Calculated properties

r2SCAN predicts that Ge on Si's site near the interface of SiO2 on Si0.75Ge0.25(001) strained to Si (within a-SiO2, 3.3 Å beyond interface 2, first shell of 4 O) (remark: one site in one model; shallow levels aren't counted) has a stable charge across the gap of Si0.75Ge0.25 of 0.00 e.